We ran PBEsol ΔSCF on r2SCAN+rVV10 geometries on an S atom (in ClHSSb; bonded to H and Sb; accepting an H bond from O) of the adsorbed product of the step O-SbCl2* + H2S → O-SbCl(SH)* + HCl (earlier: SbCl3 binds at O-H and loses Cl as HCl) on silanol-terminated SiO2 (α-cristobalite, (101) face) with 4.9 single ≡Si–OH sites per nm² (surface concentration Γ = 0.61 nm⁻²) (remark: not checked against measurements; the product may have lower forms; less sure, as electrons probably drifted into a level that the hole pulls down) and found that its S 2p3/2 core-level shift with respect to S bound to 2 H atoms in gaseous H2S is -1.56 eV.